Relaxed structures from a DFT study of N on Se's site at the Se core of the 30° Shockley partial in ZnSe (F-43m)

They can include metastable forms and reference structures, such as a clean host or a free molecule. Learned potentials proposed many of the starting structures, and made any amorphous part.

The defect in the dipole's cell (NSe287Zn288, charge +1), relaxed in r2SCAN:
576
Lattice="21.4935 -19.6491 0.9503 20.2659 19.6491 -1.1305 0 0 16.0278" pbc="T T T"
Se 11.008 9.364 -0.523
Zn 27.268 10.3 -0.544
Se 27.309 12.725 -0.517
Se 15.697 6.098 -0.366
Se 22.677 6.13 -0.351
Zn 24.97 6.984 -0.42
Se 17.989 9.374 -0.377
Se 24.964 9.423 -0.444
Zn 13.333 10.177 -0.432
Zn 20.305 10.194 -0.382
Se 20.305 12.646 -0.366
Se 13.355 12.652 -0.433
Zn 15.686 13.458 -0.367
Zn 22.621 13.466 -0.407
Zn 22.732 3.684 -0.265
Zn 18.011 6.916 -0.34
Se 22.646 15.915 -0.341
Zn 18.076 16.755 -0.282
Se 20.445 2.848 -0.237
Se 18.323 -0.424 -0.054
Se 25.248 -0.433 -0.064
Zn 13.734 0.341 -0.068
Zn 20.609 0.4 -0.074
Zn 27.491 0.459 -0.093
Se 11.514 -0.611 0.008
Se 16.144 -3.697 0.148
Se 23.113 -3.692 0.1
Zn 18.436 -2.874 0.089
Zn 25.423 -2.892 0.127
Se 30.203 -3.637 0.235
Se 13.903 -6.959 0.323
Se 27.866 -6.966 0.259
Zn 30.186 -6.141 0.332
Zn 11.128 -3.154 0.286
Zn 9.326 -5.811 0.477
N 9.316 -3.868 0.461
Zn 32.555 -2.917 0.571
Se 37.232 -3.724 0.653
Zn 4.704 -2.953 0.71
Se 4.662 -0.469 0.832
Se 32.769 -0.419 0.846
Se 39.69 -0.431 0.798
Zn 37.411 0.414 0.847
Zn 2.43 0.441 0.937
Se 37.585 2.863 1.05
Zn 5.141 3.645 1.196
Zn 33.083 3.804 1.193
Se 33.064 6.219 1.259
Zn 30.742 0.669 1.398
Se 30.756 3.034 1.445
Zn 7.522 6.885 1.423
Zn 28.417 7.042 1.444
Se 9.959 2.795 1.513
Se 28.411 9.464 1.45
Zn 26.093 13.495 1.466
Se 8.161 -0.68 1.631
Zn 12.28 3.639 1.633
Se 12.205 6.102 1.56
Se 26.139 6.159 1.58
Zn 14.527 6.915 1.626
Se 14.508 9.38 1.581
Se 21.477 9.391 1.618
Zn 16.831 10.191 1.624
Zn 23.786 10.222 1.562
Se 16.844 12.652 1.636
Se 23.784 12.665 1.583
Zn 19.168 13.471 1.645
Se 16.962 2.845 1.743
Se 23.904 2.851 1.747
Zn 26.165 3.725 1.658
Se 19.196 6.117 1.67
Zn 21.501 6.942 1.65
Se 19.215 15.929 1.712
Zn 21.542 16.757 1.681
Zn 19.264 3.665 1.755
Se 21.784 -0.428 1.944
Se 28.711 -0.414 1.937
Zn 10.378 0.398 1.865
Zn 17.145 0.396 1.934
Zn 24.065 0.407 1.922
Zn 8.386 -3.248 2.047
Se 14.861 -0.431 1.982
Se 24.261 -16.775 2.107
Zn 19.643 -15.947 2.128
Se 19.618 -3.688 2.101
Zn 14.916 -2.883 2.113
Zn 21.922 -2.88 2.091
Se 19.703 -13.497 2.204
Se 26.672 -13.541 2.242
Zn 22.027 -12.68 2.193
Se 22.043 -10.224 2.214
Zn 17.412 -9.392 2.245
Zn 24.365 -9.422 2.237
Se 24.356 -6.958 2.199
Se 17.379 -6.949 2.225
Zn 26.676 -6.162 2.246
Zn 19.686 -6.139 2.181
Se 12.623 -3.71 2.22
Se 26.639 -3.687 2.153
Zn 28.96 -2.902 2.195
Zn 15.122 -12.637 2.283
Se 29.024 -10.281 2.334
Se 15.1 -10.205 2.318
Zn 12.722 -6.138 2.335
Zn 31.341 -9.45 2.414
Zn 10.442 -9.327 2.442
Se 31.355 -6.962 2.356
Se 10.405 -6.899 2.449
Zn 33.69 -6.183 2.516
Se 5.945 -3.72 2.634
Se 33.735 -3.702 2.577
Zn 36.09 -2.904 2.661
Zn 5.978 0.398 2.685
Se 36.235 -0.435 2.838
Zn 40.847 0.416 2.821
Zn 33.991 0.466 2.873
Se 1.366 -0.429 2.951
Zn 36.48 3.719 3.066
Se 6.362 2.789 3.183
Se 34.153 2.893 3.175
Zn 31.905 7.056 3.272
Se 8.692 6.058 3.447
Se 29.593 6.241 3.435
Zn 8.739 3.573 3.469
Zn 29.557 3.833 3.463
Zn 11.014 6.9 3.547
Se 11.013 9.38 3.485
Zn 27.246 10.275 3.462
Se 27.238 12.705 3.482
Se 15.709 6.117 3.643
Zn 24.965 6.977 3.587
Se 18.002 9.388 3.63
Se 24.947 9.415 3.564
Zn 13.34 10.187 3.577
Zn 20.319 10.211 3.624
Se 13.359 12.661 3.575
Se 20.33 12.666 3.64
Zn 15.692 13.463 3.641
Zn 22.65 13.496 3.595
Se 22.725 15.949 3.648
Se 13.466 2.846 3.681
Se 27.339 2.887 3.667
Zn 15.78 3.658 3.732
Zn 22.731 3.682 3.743
Se 22.673 6.128 3.657
Zn 18.024 6.931 3.668
Zn 18.082 16.753 3.726
Se 20.444 2.847 3.773
Se 18.314 -0.424 3.95
Se 25.248 -0.433 3.943
Zn 13.653 0.399 3.945
Zn 20.603 0.399 3.932
Zn 27.491 0.462 3.914
Se 11.355 -0.447 3.954
Se 20.779 -16.781 4.122
Zn 23.114 -15.956 4.115
Se 16.115 -3.683 4.128
Se 23.115 -3.693 4.108
Zn 18.419 -2.875 4.086
Zn 25.425 -2.893 4.135
Se 23.178 -13.501 4.194
Zn 18.566 -12.666 4.217
Zn 25.51 -12.7 4.234
Se 18.567 -10.219 4.244
Se 25.535 -10.234 4.245
Zn 20.884 -9.407 4.219
Se 20.861 -6.953 4.189
Zn 23.175 -6.152 4.195
Zn 16.203 -6.127 4.224
Se 30.205 -3.633 4.243
Zn 11.504 -2.917 4.237
Se 16.247 -13.488 4.275
Zn 13.934 -9.383 4.326
Zn 27.862 -9.435 4.318
Se 27.867 -6.955 4.265
Se 13.903 -6.95 4.321
Zn 30.188 -6.136 4.34
Se 11.611 -10.166 4.431
Se 9.183 -3.62 4.405
Zn 9.275 -6.071 4.474
Zn 32.557 -2.915 4.579
Se 37.236 -3.72 4.66
Zn 4.807 -2.893 4.663
Se 4.948 -0.424 4.774
Se 39.689 -0.433 4.808
Se 32.771 -0.417 4.855
Zn 2.632 0.4 4.907
Zn 37.412 0.417 4.857
Se 37.59 2.864 5.057
Zn 5.147 3.65 5.175
Zn 33.082 3.809 5.197
Se 33.062 6.226 5.257
Zn 30.743 0.671 5.404
Se 30.757 3.036 5.45
Zn 7.516 6.919 5.418
Se 9.934 2.819 5.529
Zn 28.415 7.039 5.451
Se 28.408 9.463 5.455
Zn 26.097 13.498 5.505
Se 12.204 6.114 5.571
Se 26.137 6.157 5.587
Zn 14.527 6.922 5.635
Se 14.513 9.387 5.588
Se 21.475 9.393 5.627
Zn 16.835 10.197 5.63
Zn 23.782 10.226 5.573
Se 16.853 12.659 5.642
Se 23.783 12.671 5.595
Zn 19.178 13.478 5.648
Zn 12.254 3.65 5.651
Zn 26.164 3.723 5.665
Se 19.195 6.119 5.68
Zn 21.5 6.944 5.659
Se 19.241 15.936 5.71
Zn 21.576 16.77 5.668
Se 23.903 2.849 5.755
Se 16.962 2.85 5.757
Zn 19.265 3.666 5.766
Se 21.779 -0.429 5.949
Se 28.712 -0.413 5.943
Zn 10.266 0.388 5.942
Zn 17.122 0.399 5.927
Zn 24.061 0.405 5.928
Se 14.829 -0.416 5.965
Se 24.29 -16.793 6.097
Zn 19.65 -15.948 6.136
Se 19.608 -3.686 6.1
Zn 14.954 -2.867 6.135
Zn 21.915 -2.882 6.094
Se 19.707 -13.498 6.212
Se 26.677 -13.53 6.227
Zn 22.031 -12.679 6.202
Se 22.047 -10.224 6.222
Zn 17.41 -9.388 6.249
Zn 24.37 -9.423 6.246
Se 24.358 -6.959 6.207
Se 17.375 -6.944 6.226
Zn 19.684 -6.137 6.187
Se 26.639 -3.687 6.161
Zn 28.961 -2.901 6.203
Zn 15.121 -12.633 6.289
Se 29.024 -10.255 6.336
Se 15.096 -10.2 6.32
Zn 26.678 -6.164 6.257
Zn 12.73 -6.127 6.322
Se 12.662 -3.69 6.256
Zn 31.347 -9.442 6.425
Se 31.358 -6.955 6.364
Zn 10.449 -9.352 6.45
Se 10.416 -6.917 6.473
Zn 33.694 -6.179 6.525
Se 33.74 -3.698 6.585
Zn 8.145 -2.858 6.575
Se 5.846 -3.709 6.699
Zn 36.095 -2.902 6.669
Se 36.237 -0.434 6.846
Zn 40.896 0.41 6.798
Se 1.431 -0.417 6.904
Se 8.211 -0.446 6.937
Zn 5.994 0.453 6.858
Zn 33.993 0.469 6.88
Zn 36.482 3.72 7.073
Se 6.293 2.883 7.205
Se 34.153 2.897 7.179
Zn 31.907 7.046 7.279
Se 8.677 6.113 7.443
Se 29.592 6.238 7.44
Zn 8.67 3.647 7.454
Zn 29.556 3.83 7.469
Se 11.016 9.383 7.495
Zn 27.241 10.256 7.474
Se 27.234 12.685 7.504
Zn 11.013 6.901 7.563
Zn 24.962 6.97 7.595
Se 17.995 9.386 7.638
Se 24.941 9.408 7.572
Zn 13.341 10.188 7.586
Zn 20.311 10.206 7.633
Se 13.364 12.662 7.582
Se 20.32 12.66 7.649
Zn 15.696 13.465 7.647
Zn 22.638 13.488 7.61
Se 13.462 2.843 7.684
Se 27.338 2.884 7.673
Zn 15.77 3.663 7.744
Se 15.702 6.119 7.653
Se 22.67 6.124 7.665
Zn 18.017 6.929 7.677
Se 22.677 15.939 7.673
Zn 18.1 16.757 7.726
Se 20.441 2.846 7.782
Zn 22.729 3.678 7.751
Se 18.302 -0.421 7.946
Se 25.247 -0.435 7.948
Zn 20.593 0.397 7.933
Zn 27.49 0.459 7.92
Se 11.458 -0.445 7.993
Zn 13.713 0.408 7.998
Se 20.795 -16.785 8.123
Zn 23.132 -15.965 8.11
Se 16.129 -3.682 8.146
Se 23.11 -3.694 8.113
Zn 18.428 -2.871 8.096
Zn 25.421 -2.895 8.141
Se 23.189 -13.507 8.195
Zn 18.566 -12.665 8.222
Zn 25.523 -12.709 8.237
Se 18.565 -10.217 8.247
Zn 20.883 -9.407 8.224
Se 20.858 -6.953 8.194
Zn 23.173 -6.154 8.201
Zn 16.2 -6.126 8.228
Se 16.246 -13.487 8.279
Se 25.539 -10.24 8.253
Zn 13.932 -9.378 8.331
Zn 27.867 -9.443 8.338
Se 27.868 -6.96 8.277
Se 13.896 -6.943 8.32
Zn 30.188 -6.137 8.35
Se 30.205 -3.634 8.25
Zn 11.521 -2.874 8.291
Se 11.614 -10.177 8.441
Zn 9.28 -6.142 8.524
Se 9.246 -3.718 8.582
Zn 32.557 -2.915 8.585
Se 37.25 -3.718 8.665
Zn 4.73 -2.868 8.731
Se 4.819 -0.413 8.839
Se 39.718 -0.429 8.795
Se 32.768 -0.417 8.859
Zn 2.549 0.417 8.948
Zn 37.434 0.414 8.855
Se 37.596 2.863 9.06
Zn 9.409 0.279 9.16
Zn 5.122 3.672 9.218
Zn 33.082 3.807 9.204
Se 33.06 6.224 9.267
Zn 30.74 0.67 9.41
Se 9.826 2.754 9.443
Se 30.756 3.035 9.456
Zn 7.526 6.888 9.461
Zn 28.414 7.028 9.459
Se 28.409 9.449 9.463
Zn 26.087 13.484 9.531
Zn 12.185 3.547 9.649
Se 12.173 6.046 9.576
Se 26.136 6.15 9.593
Zn 14.49 6.887 9.644
Se 14.498 9.361 9.596
Se 21.468 9.387 9.635
Zn 16.82 10.181 9.639
Zn 23.776 10.217 9.584
Se 23.773 12.659 9.606
Zn 26.164 3.717 9.672
Se 19.19 6.115 9.687
Zn 21.495 6.938 9.667
Se 16.842 12.646 9.65
Zn 19.167 13.47 9.659
Se 19.226 15.929 9.727
Zn 21.558 16.762 9.702
Se 16.957 2.845 9.763
Se 23.902 2.845 9.761
Zn 19.257 3.663 9.774
Se 21.779 -0.431 9.948
Se 28.71 -0.414 9.95
Zn 17.136 0.395 9.947
Zn 24.06 0.402 9.932
Se 14.859 -0.427 10.004
Se 24.264 -16.78 10.119
Zn 19.658 -15.952 10.136
Se 19.608 -3.687 10.111
Zn 21.914 -2.884 10.102
Se 19.71 -13.5 10.215
Zn 22.036 -12.686 10.203
Se 22.046 -10.228 10.226
Se 24.356 -6.962 10.214
Se 17.373 -6.944 10.23
Zn 19.681 -6.138 10.192
Se 26.637 -3.688 10.167
Zn 14.954 -2.877 10.156
Zn 28.959 -2.903 10.209
Se 26.671 -13.516 10.255
Zn 15.119 -12.634 10.293
Se 15.095 -10.201 10.323
Zn 17.408 -9.388 10.254
Zn 24.37 -9.428 10.252
Zn 26.675 -6.165 10.265
Zn 12.736 -6.127 10.338
Se 12.673 -3.699 10.298
Se 29.026 -10.275 10.357
Zn 31.343 -9.449 10.436
Se 31.357 -6.961 10.373
Zn 10.457 -9.384 10.473
Se 10.436 -6.959 10.507
Zn 33.692 -6.183 10.53
Se 33.739 -3.701 10.589
Se 5.828 -3.73 10.718
Zn 8.125 -2.855 10.657
Zn 36.095 -2.904 10.669
Se 36.239 -0.434 10.84
Zn 40.871 0.41 10.82
Se 1.396 -0.425 10.946
Zn 6.01 0.356 10.86
Zn 33.994 0.467 10.881
Se 8.208 -0.493 11.061
Zn 36.482 3.72 11.074
Se 6.264 2.819 11.223
Se 34.154 2.894 11.184
Zn 31.907 7.039 11.294
Zn 8.654 3.474 11.455
Zn 29.556 3.826 11.478
Se 8.683 5.998 11.467
Se 29.592 6.233 11.451
Se 11.006 9.352 11.5
Zn 27.241 10.25 11.48
Se 27.238 12.673 11.515
Zn 10.994 6.864 11.56
Zn 24.961 6.964 11.601
Se 17.988 9.375 11.645
Se 24.94 9.4 11.578
Zn 13.329 10.17 11.591
Zn 20.304 10.199 11.641
Se 13.353 12.647 11.588
Zn 22.632 13.484 11.62
Se 13.426 2.789 11.684
Se 27.338 2.882 11.682
Zn 15.727 3.632 11.739
Se 15.688 6.095 11.656
Se 22.669 6.12 11.671
Zn 18.003 6.916 11.682
Se 20.314 12.654 11.657
Zn 15.684 13.455 11.652
Se 22.692 15.935 11.696
Zn 18.074 16.751 11.733
Se 20.443 2.842 11.787
Zn 22.729 3.676 11.757
Zn 20.61 0.395 11.941
Zn 27.489 0.458 11.928
Se 11.392 -0.518 12.032
Se 18.326 -0.428 11.954
Se 25.245 -0.435 11.955
Zn 13.616 0.312 12.008
Se 20.782 -16.785 12.137
Zn 23.116 -15.96 12.129
Se 23.111 -3.695 12.119
Zn 18.42 -2.878 12.111
Zn 25.422 -2.894 12.148
Se 23.181 -13.503 12.209
Zn 18.566 -12.667 12.224
Zn 20.881 -9.408 12.228
Se 20.856 -6.954 12.199
Zn 23.171 -6.155 12.207
Zn 16.204 -6.13 12.239
Se 16.122 -3.69 12.173
Se 16.245 -13.487 12.284
Zn 25.514 -12.704 12.258
Se 18.564 -10.219 12.252
Se 25.535 -10.237 12.266
Zn 13.934 -9.388 12.34
Zn 27.865 -9.444 12.344
Se 13.907 -6.958 12.327
Se 27.867 -6.961 12.284
Se 30.205 -3.635 12.256
Zn 30.187 -6.138 12.355
Zn 11.546 -2.883 12.373
Se 11.617 -10.187 12.468
Zn 9.299 -6.154 12.548
Zn 32.557 -2.916 12.591
Se 9.249 -3.741 12.661
Se 37.23 -3.727 12.671
Zn 4.768 -2.898 12.77
Se 39.681 -0.434 12.801
Se 4.824 -0.436 12.887
Se 32.773 -0.418 12.865
Zn 37.406 0.416 12.86
Zn 2.548 0.409 12.971
Se 37.585 2.863 13.069
Zn 5.121 3.651 13.221
Zn 33.084 3.802 13.212
Se 33.064 6.217 13.278
Zn 30.743 0.667 13.417
Zn 7.526 6.869 13.441
Se 9.894 2.691 13.545
Se 30.757 3.032 13.465
Zn 28.415 7.031 13.468
Se 28.41 9.451 13.472
Zn 26.08 13.459 13.548
Se 12.182 6.059 13.583
Se 26.136 6.153 13.602
Zn 14.502 6.89 13.648
Se 14.497 9.36 13.602
Se 21.468 9.381 13.641
Zn 16.819 10.179 13.645
Zn 23.777 10.207 13.591
Se 23.767 12.647 13.612
Zn 12.21 3.58 13.652
Zn 26.164 3.72 13.681
Se 19.189 6.112 13.69
Zn 21.494 6.934 13.672
Se 16.835 12.643 13.656
Zn 19.158 13.465 13.663
Se 19.204 15.924 13.73
Zn 21.529 16.757 13.695
Se 16.956 2.839 13.757
Se 23.903 2.847 13.769
Zn 19.255 3.66 13.775
Zn 17.163 0.391 13.947
Zn 24.063 0.404 13.942
Se 14.9 -0.453 13.982
Se 21.782 -0.43 13.963
Se 28.711 -0.415 13.957
Se 24.259 -16.788 14.133
Zn 19.645 -15.947 14.146
Se 19.615 -3.689 14.119
Zn 21.919 -2.882 14.109
Zn 10.4 0.29 14.056
Se 19.703 -13.497 14.223
Zn 22.028 -12.679 14.212
Se 22.042 -10.224 14.234
Se 24.355 -6.959 14.221
Se 17.375 -6.949 14.242
Zn 19.682 -6.14 14.201
Se 26.637 -3.688 14.174
Zn 14.926 -2.896 14.19
Zn 28.959 -2.903 14.215
Se 26.67 -13.535 14.266
Zn 15.121 -12.636 14.301
Se 15.097 -10.204 14.335
Zn 17.409 -9.392 14.262
Zn 24.366 -9.424 14.262
Zn 12.733 -6.159 14.337
Zn 26.674 -6.164 14.271
Se 29.025 -10.292 14.356
Zn 31.34 -9.458 14.435
Se 31.354 -6.968 14.377
Se 12.652 -3.742 14.37
Zn 10.451 -9.365 14.494
Se 10.433 -6.949 14.545
Zn 33.688 -6.187 14.536
Se 33.734 -3.705 14.597
Se 5.883 -3.759 14.75
Zn 36.089 -2.906 14.68
Zn 40.827 0.416 14.817
Zn 8.323 -3.261 14.934
Se 1.342 -0.428 14.938
Se 36.236 -0.436 14.855
Zn 5.874 0.383 14.932
Zn 33.992 0.465 14.893
Zn 36.478 3.719 15.085
Se 8.084 -0.677 15.233
Se 6.3 2.805 15.23
Se 34.152 2.892 15.195
Zn 31.909 7.039 15.302
Zn 8.697 3.538 15.476
Zn 29.557 3.828 15.485
Se 8.684 6.03 15.472
Se 29.593 6.235 15.458
Zn 11.005 6.881 15.563
Se 13.454 2.795 15.69
Se 27.339 2.884 15.689
Zn 15.759 3.635 15.743
Se 20.772 -16.782 16.144
Zn 23.107 -15.954 16.133
Se 23.177 -13.499 16.214
Zn 18.564 -12.666 16.235
Zn 20.88 -9.407 16.238
Se 20.858 -6.954 16.209
Zn 23.172 -6.152 16.215
Se 16.245 -13.489 16.294
Zn 25.513 -12.709 16.262
Se 18.564 -10.218 16.262
Se 25.534 -10.242 16.271
Zn 27.865 -9.45 16.343
Zn 16.2 -6.141 16.251
Zn 13.938 -9.385 16.353
Se 11.622 -10.187 16.475
